{"compound": "Ti2TaAl5", "space_group": "Pmm2", "method": "PBE", "remark": "doubtful: it includes the strain energy of another functional's geometry", "energy of formation [eV/atom]": -0.3}
{"compound": "Pb2MgS3", "space_group": "Pmn21, No. 31", "method": "PET-OMAD-S (machine-learned potential)", "energy of formation [eV/atom]": -0.8}
{"compound": "Sn2FeMn5", "space_group": "Amm2, No. 38", "method": "PBE", "energy of formation [eV/atom]": 0.1}
{"compound": "Al2InSb3", "space_group": "Cm, No. 8", "system": "44% unlike-species pairs, Cm ordering", "method": "rSCAN", "remark": "doubtful: it includes the strain energy of another functional's geometry", "energy of formation [eV/atom]": -0.2}
{"compound": "LiNbO3-type SnZnO3", "method": "PBEsol", "energy of formation [eV/atom]": -1.6}
{"compound": "Pb2HfTiO6", "space_group": "Fm-3m", "method": "PBE", "energy of formation [eV/atom]": -2.4}
{"compound": "CdBa2O3", "space_group": "C2/c, No. 15", "method": "MACE-MPA-0 (machine-learned potential)", "energy of formation [eV/atom]": -2.1}
{"compound": "ZnMgO2", "space_group": "P3m1, No. 156", "method": "vdW-DF-cx", "energy of formation [eV/atom]": -2.2}